formula; symmetry; case; method; result
PbH3Br; Cmc2_1; -; DD-r2SCANH; calculated energy gap 5.3 eV
Zr27O49; P3m1; -0.8% biaxial strain in the (11-20) plane; GGA-PBEsol; "elastic strain energy 1.607 meV atom⁻¹; average of the two in-plane principal stresses (tension taken as positive) -2.831 GPa"
C14H16N2Se6; P-1; at 4 GPa; HSE06+D3(BJ); electron effective mass 1.35 m₀
SrCa4MgS6; C2/m; -; DSH; "absorption edge at α = 10 μm⁻¹ 5.119 eV; R at 589 nm 12.96 %; n(589 nm) 2.125; k at 589 nm 0.000; n(193 nm) 2.667; k at 193 nm 0.971"
Mo2Co3Al; Cmmm; -; r2SCAN meta-GGA; "density ρ 8.906 g/cm³; average nearest-neighbor distance 2.426 Å; length of lattice vector a 4.198 Å; b-axis length 13.01 Å; lattice parameter c 2.702 Å; average Mo-site bond length (8 nearest neighbors) 2.603 Å"
Ti3CrAl2C2; P3m1; -; BEEF-vdW; enthalpy of formation -0.6 eV atom⁻¹
Co2CuAl3; P4/mmm; (100)-plane biaxial strain: +1.5%; GGA-PBEsol; calculated energy gap 0.0 eV
PtIn2; I4/mcm; -; r2SCAN meta-GGA; bulk modulus B0 107 GPa
Cd4Zn2S3Te3; P3m1; -; GGA-PBEsol; "GH 17.94 GPa; VRH Young's modulus 48.36 GPa; elastic stiffness constant C11 82.59 GPa; elastic stiffness constant C12 39.98 GPa; elastic stiffness constant C13 35.40 GPa; elastic stiffness constant C33 90.56 GPa"
Cl3F; Cmc21; -; r2SCAN+D3(BJ); volume 24 Å³/atom
SrZrSb; I4/mmm; (001)-plane biaxial strain: +1.2%; GGA-PBEsol; volume 29 Å³/atom
PbSnZnSe3; I4mm; -; GGA-PBEsol; volume 25 Å³/atom